the gas-phase dissociation ZrCl3(OPh) → ZrCl2(OPh) + Cl by PBE0-D3(BJ)//ωB97X-D3(BJ) (remark: not checked against measurements) → bond dissociation energy D_0 4.94 eV
CFClBr → CFBr + Cl (gas phase) by CCSD(T)//ωB97X-D3(BJ) (remark: not checked against measurements) → bond dissociation energy D_0 2.49 eV